First-principles data

rhombohedral AlGaO₂ (R3̄m, rhombohedral) (uniaxial [11̄00] strain of +2.4%, laterally clamped) was studied in AM05, where its electronic density of states near the Fermi level (within about 0.2 eV) equals 0.032 states/eV per atom, its strain energy equals 5.512 meV per atom and its uniaxial tensile stress (negative in compression) equals 7.204 GPa.
Within SevenNet-0 (machine-learned potential), hexagonal Ru₃Ta (P6₃/mmc, hexagonal) is found to have a formation energy from the elements of -0.23 eV/atom.